At the HSE level, interstitial Fe next to interstitial H in diamond cubic Si (Fd-3m) (charge +2, spin 3/2, about Cs symmetry) shows a net unpaired spin on all iron atoms combined of 2.78 electrons, a net unpaired spin on all hydrogen atoms combined of 0.00 electrons and a net unpaired spin on all silicon atoms combined of 0.22 electrons.
At the r²SCAN on HSE06 geometries level, Fe on Si's site in Si2N2O (Cmc21) (charge 0, spin 2, about C1 symmetry) shows a net unpaired spin on all iron atoms combined of 3.33 electrons, a net unpaired spin on all nitrogen atoms combined of 0.40 electrons, a net unpaired spin on all oxygen atoms combined of 0.17 electrons and a net unpaired spin on all silicon atoms combined of 0.10 electrons.
At the HSE level, Fe on Si's site in α-quartz SiO2 (P3221) (charge -1, spin 5/2, about C2 symmetry) shows a net unpaired spin on all iron atoms combined of 4.26 electrons, a net unpaired spin on all oxygen atoms combined of 0.69 electrons and a net unpaired spin on all silicon atoms combined of 0.06 electrons.
At the PBEsol on HSE06 geometries level, interstitial Fe in wurtzite GaN (P63mc) (charge +1, spin 3/2, about C3v symmetry) shows a net unpaired spin on all iron atoms combined of 2.61 electrons, a net unpaired spin on all gallium atoms combined of 0.06 electrons and a net unpaired spin on all nitrogen atoms combined of 0.33 electrons.
According to PBEsol on HSE06 geometries, Fe on Ga's site in InGaZnO4 (P2/m) (Ga and Zn ordered in rows, charge +1, spin 2, about Cs symmetry) has a net unpaired spin on all iron atoms combined of 3.14 electrons, a net unpaired spin on all gallium atoms combined of 0.02 electrons, a net unpaired spin on all indium atoms combined of 0.01 electrons, a net unpaired spin on all oxygen atoms combined of 0.77 electrons and a net unpaired spin on all zinc atoms combined of 0.06 electrons.
At the HSE level, Si-site Fe (FeSi) in β-silicon nitride (q = 0, S = 2, approx. Cs point group) (remark: the ground state is unsure) shows a net unpaired spin on all iron atoms combined of 3.51 electrons, a net unpaired spin on all nitrogen atoms combined of 0.38 electrons and a net unpaired spin on all silicon atoms combined of 0.11 electrons.
At the PBEsol on HSE06 geometries level, a complex of a H interstitial and Ga-site Fe (Hᵢ–Fe_Ga) in beta-gallia (defect charge +1, S = 5/2, Ga position (6 × O, d_avg = 2.00 Å), ~Cs point symmetry) shows a net unpaired spin on all iron atoms combined of 4.04 electrons, a net unpaired spin on all gallium atoms combined of 0.06 electrons, a net unpaired spin on all hydrogen atoms combined of 0.00 electrons and a net unpaired spin on all oxygen atoms combined of 0.90 electrons.
According to HSE, Fe on Hf's site in HfZrO4 (Pc) (polar orthorhombic phase, Hf and Zr in alternate (001) planes, charge +2, spin 2, about C1 symmetry) (remark: a lower, rearranged state exists; the ground state is unsure) has a net unpaired spin on all iron atoms combined of 2.78 electrons, a net unpaired spin on all hafnium atoms combined of 0.00 electrons, a net unpaired spin on all oxygen atoms combined of 1.21 electrons and a net unpaired spin on all zirconium atoms combined of 0.01 electrons.
According to r²SCAN on HSE06 geometries, Hf-site Fe (FeHf) in monoclinic hafnium dioxide (q = -2, S = 2, approximate C1 symmetry) has a net unpaired spin on all iron atoms combined of 3.69 electrons, a net unpaired spin on all hafnium atoms combined of 0.02 electrons and a net unpaired spin on all oxygen atoms combined of 0.29 electrons.
According to HSE, a Fe interstitial (Feᵢ) in zincblende SiGe (an ordered alloy, charge 0, spin 1, about Td symmetry) has a net unpaired spin on all iron atoms combined of 2.33 electrons, a net unpaired spin on all germanium atoms combined of -0.29 electrons and a net unpaired spin on all silicon atoms combined of -0.04 electrons.
At the DD-PBE0 on HSE06 geometries level, Zn-site Fe (FeZn) in wurtzite zinc(II) oxide (P6₃mc, hexagonal) (spin-5/2 defect with charge +1 in a roughly C_3v configuration) shows a net unpaired spin on all iron atoms combined of 4.20 electrons, a net unpaired spin on all oxygen atoms combined of 0.74 electrons and a net unpaired spin on all zinc atoms combined of 0.06 electrons.
According to r²SCAN on HSE06 geometries, In-site Fe (FeIn) in cubic indium sesquioxide (+1 charge state, total spin 2, In site with 6 bonds to O averaging 2.19 Å, approximate point group C2) has a net unpaired spin on all iron atoms combined of 3.54 electrons, a net unpaired spin on all indium atoms combined of 0.04 electrons and a net unpaired spin on all oxygen atoms combined of 0.42 electrons.